Simulation summary

Compound  Symmetry  System  Functional  Remark  Surface energy [J/m2]
SrIrNiZn  No. 160  (112̄0) face, 4.2 Å film  DFT (r2SCAN)  -  1.31
Rb₂VF₂Cl₄  No. 12  (110) face, 22.4 Å film  LDA+U  doubtful: it includes the strain energy of another functional's geometry  0.13
RaAg₂SnS₄  No. 23  (010) face, 7.2 Å film  DFT (r2SCAN)  -  0.28
ScHfZn₂  No. 225  (110) face, 4.6 Å film  DFT-PBEsol  -  1.56
Sc₄FeZn₃  No. 123  (110) face, 6.8 Å film  DFT-PBEsol  -  1.57
SrZn₂F₆  No. 12  (010) face, 6.0 Å film  hybrid DFT (HSE06)  -  0.45
ScPdIn2  C2/m  (110) surface, 11.2 Å film  DFT-PBEsol  -  1.15
WIrRh  No. 11  (010) face, 4.3 Å film  mBEEF  doubtful: it includes the strain energy of another functional's geometry  2.49
Hf₄CN₃  No. 164  (101̄0) face, 8.2 Å film  DFT-PBEsol  -  2.61
Cs₂Cd₂SnTe₄  No. 12  (010) face, 9.3 Å film  hybrid DFT (HSE06)  -  0.22
Ba₂SrAg  No. 62  (100) face, 8.5 Å film  MACE-MPA-0 (machine-learned potential)  -  0.34
Rb₂CaBr₄  No. 12  (100) face, 12.2 Å film  PET-MAD-S 1.6 (machine-learned potential)  -  0.17
Ag₇Cu  No. 65  (100) face, 7.8 Å film  DFT-PBEsol  -  1.21
Na4SnSe4  P-421c  (101) surface, 10.8 Å film  PET-MAD-S 1.6 (machine-learned potential)  -  0.28
La₃IrAu  No. 63  (110) face, 11.9 Å film  HSEsol  doubtful: it includes the strain energy of another functional's geometry  0.99
NaCdSbS3  C2/c  (110) surface, 8.5 Å film  hybrid DFT (HSE06)  -  0.34